Within PBEsol, Li2PdF3Br [Amm2] is found to have a lowest optical phonon at the zone centre (negative if imaginary) of -50.46 cm⁻¹.
Within r2SCAN, CaLi2In [No. 225] is found to have an electron-phonon coupling constant λ of 0.523 and an electrons' mean free path at 300 K of 5.242 nm.
Within r2SCAN+D3(BJ), strontium thioaluminate (SrAl2S4) [No. 97] (+1.6% (110) biaxial strain, out-of-plane dimension fixed) is found to have a lowest optical phonon at the zone centre (negative if imaginary) of 63.43 cm⁻¹, a mean electronic relative permittivity of 4.222 and a long-wavelength refractive index (mean over directions) of 2.055.
Sr3Cu2O5 [No. 71] was studied in r2SCAN, where its computed band gap equals 0.00 eV.
Within PBEsol, Ca2Pd3 [No. 71] is found to have a volume of 20.5 Å³ per atom.
In3Ga3P4Sb2 [No. 156] was studied in N12, where its formation energy equals -0.14 eV per atom.
Within PET-MAD-S 1.6 (machine-learned potential), InGa4AlAs6 [No. 156] is found to have a bulk modulus of 63 GPa.
Within r2SCAN, FeCu2Ga4 [No. 139] (under biaxial strain of -3% in the (100) plane) is found to have a lattice constant c of 11.60 Å, a density of 8.233 g/cm³, a mean distance to the nearest neighbour of 2.401 Å, a shortest distance from Ga to its first shell of neighbours of 2.358 Å, a longest distance from Ga to its first shell of neighbours of 2.836 Å and a strain normal to the (100) plane of 2.111 %.
SiSeSF5 [Cm] was studied in r2SCAN+D3(BJ), where its density of states within about 0.4 eV of the Fermi level equals 0.122 states/eV per atom and its highest zone-centre vibration of the computed cell equals 824.2 cm⁻¹.
Lu3AlN [No. 221] was studied in r2SCAN, where its bulk modulus equals 107 GPa.
TiSnTe4 [No. 156] (under biaxial strain of -1.5% in the (0001) plane) was studied in PBEsol+DMFT, where its largest lasting moment of a d shell in the paramagnet equals 0.098 μB, its largest instantaneous moment of a d shell equals 1.515 μB and its mass enhancement of the quasiparticles equals 1.056.
Within r2SCAN, chalcopyrite magnesium silicon phosphide [No. 122] (remark: without LO-TO splitting) is found to have a highest zone-center phonon of 481 cm⁻¹.